- Si(100)-(2×1) with two H atoms per dimer, one at each end, C atom (in C5HCuF6O2; bonded to O and 2 C; one of 2 alike) of the adsorbed product of the step Si-H* + Cu(hfac)2 → Si-Cu(hfac)* + Hhfac, areal coverage of 0.85 per square nanometer: r2SCAN on r2SCAN+rVV10 geometries (remark: the product may have lower forms) Bader charge of C (ground state) 0.90 e, range of the initial-state C 1s shifts over the like atoms (highest less lowest) 0.09 eV
- pristine Cu2O(111), C atom (bonded to 3 H and N; one of 2 alike) of intact adsorbed SiMe3(NMe2), areal coverage of 0.81 per square nanometer: r2SCAN on r2SCAN+rVV10 geometries (remark: another termination may be more stable; the surface is metastable, as it has a lower form) Bader charge of C (ground state) 0.26 e, Bader charge of C (with the core hole, counting its charge) -0.82 e, adsorbate's gain of Bader electrons with the core hole (which overstates the charge transfer) 0.17, range of the initial-state C 1s shifts over the like atoms (highest less lowest) 0.11 eV
- α-Al2O3(0001) chlorinated to 5.1 terminal Cl and 5.1 bridging OH per nm², C atom (in C4H10AlO; bonded to H, O and 2 C) of the adsorbed product of the step O-H* + AlMe2(OiPr) → O-AlMe(OiPr)* + CH4, areal coverage of 0.73 per square nanometer: r2SCAN on r2SCAN+rVV10 geometries (remark: the product may have lower forms) Bader charge of C (ground state) 0.42 e, Bader charge of C (with the core hole, counting its charge) -0.60 e, adsorbate's gain of Bader electrons with the core hole (which overstates the charge transfer) 0.14
- bare (101) surface of anatase TiO2, C atom (in C4F6; bonded to F and 2 C; one of 2 alike) of reacted hexafluorobutadiene (rearranged), areal coverage of 0.86 per square nanometer: r2SCAN on r2SCAN+rVV10 geometries (remark: other products may be lower) Bader charge of C (ground state) 0.69 e, Bader charge of C (with the core hole, counting its charge) -0.37 e, adsorbate's gain of Bader electrons with the core hole (which overstates the charge transfer) 0.08
- hydroxylated α-cristobalite SiO2(101) (single silanols, 4.9 OH/nm²), C atom (in C4H13MoN2O; bonded to 3 H and N; one of 4 alike) of the adsorbed product of the step O-Mo(NMe2)3* + H2O → O-Mo(NMe2)2(OH)* + HNMe2 (earlier: Mo(NMe2)4 binds at O-H and loses NMe2 as HNMe2), areal coverage of 0.61 per square nanometer: r2SCAN on r2SCAN+rVV10 geometries (remark: not fully relaxed in its magnetic state; the product may have lower forms) Bader charge of C (ground state) 0.31 e, Bader charge of C (with the core hole, counting its charge) -0.79 e, adsorbate's gain of Bader electrons with the core hole (which overstates the charge transfer) 0.11, range of the initial-state C 1s shifts over the like atoms (highest less lowest) 0.34 eV
- bare (0001)-oriented cobalt surface, C atom (bonded to H and 2 C; one of 2 alike) of intact adsorbed CoCp2, areal coverage of 1.19 per square nanometer: r2SCAN on r2SCAN+rVV10 geometries (remark: partly dissociated, with a bond stretched by over 18%; at best metastable, as a reacted form is lower) Bader charge of C (ground state) -0.08 e, Bader charge of C (with the core hole, counting its charge) -1.25 e, adsorbate's gain of Bader electrons with the core hole (which overstates the charge transfer) 0.80
- bare (111)-oriented platinum surface, C atom (in CH3; bonded to 3 H, and to Pt of the surface; one of 2 alike) of reacted AlMe3 (split into CH3Al (on Pt) and 2 × CH3 (on Pt)), areal coverage of 0.94 per square nanometer: r2SCAN on r2SCAN+rVV10 geometries (remark: other products may be lower) Bader charge of C (ground state) -0.14 e, Bader charge of C (with the core hole, counting its charge) -1.05 e, adsorbate's gain of Bader electrons with the core hole (which overstates the charge transfer) 0.76, range of the initial-state C 1s shifts over the like atoms (highest less lowest) 0.06 eV
- molybdenite (MoS2) (space group P63/mmc), rhenium–carbon complex (Re_Mo–C_S), 2H polytype, at the measured lattice, charge -1, atom: C with 1 Re at 1.97 Å and 2 Mo at 2.05 Å, part of the defect: DFT (r2SCAN) Bader charge of C (ground state) -0.89 e